{"formula": "LiBeAs", "sg": "P6_3/mmc", "xc": "GGA-PBEsol", "ΔH_f [eV per atom]": -0.4}
{"formula": "MgFeO3", "sg": "R-3", "xc": "GGA-PBEsol", "ΔH_f [eV per atom]": -1.8}
{"formula": "YInGa6N8", "sg": "C2/m", "xc": "GGA-PBEsol", "ΔH_f [eV per atom]": -0.2}
{"formula": "Al3V3N8", "sg": "R-3m", "xc": "PET-MAD-S 1.6+D3(BJ) (machine-learned potential)", "ΔH_f [eV per atom]": -1.0}
{"formula": "Cs4ZrSnI12", "sg": "R-3m", "xc": "MACE-MPA-0 (machine-learned potential)", "ΔH_f [eV per atom]": -1.3}
{"formula": "Cu2ZnZrSe4", "sg": "I-42m", "xc": "GGA-PBEsol", "ΔH_f [eV per atom]": -0.6}
{"formula": "CdZnSn2O6", "sg": "R3", "xc": "r2SCAN+D3(BJ)", "remark": "doubtful: it includes the strain energy of another functional's geometry", "ΔH_f [eV per atom]": -1.7}
{"formula": "AgAuSn", "sg": "I4/mmm", "xc": "RPBE", "remark": "doubtful: it includes the strain energy of another functional's geometry", "ΔH_f [eV per atom]": 0.0}
{"formula": "MgCuO2", "sg": "I41/amd", "xc": "GGA-PBEsol", "ΔH_f [eV per atom]": -1.7}
{"formula": "Cd3SnS4", "sg": "Pm-3m", "xc": "PET-OMAD-S (machine-learned potential)", "ΔH_f [eV per atom]": -0.5}
{"formula": "Ga4P2AsSb", "sg": "Amm2", "xc": "GGA-PBE", "ΔH_f [eV per atom]": -0.3}
{"formula": "NiTaO4", "sg": "Cmmm", "xc": "GGA-PBE", "ΔH_f [eV per atom]": -1.9}
{"formula": "GdRe2B2", "sg": "Fddd", "xc": "PBE+U", "ΔH_f [eV per atom]": -0.2}
{"formula": "MgZnSn2O6", "sg": "R3", "xc": "GGA-PBEsol", "remark": "doubtful: it includes the strain energy of another functional's geometry", "ΔH_f [eV per atom]": -1.9}
{"formula": "Eu2SnTiO6", "sg": "P4/mmm", "xc": "GGA-PBEsol", "ΔH_f [eV per atom]": -2.8}
{"formula": "BaCaSn2O6", "sg": "P4/mmm", "xc": "r²SCAN", "ΔH_f [eV per atom]": -2.4}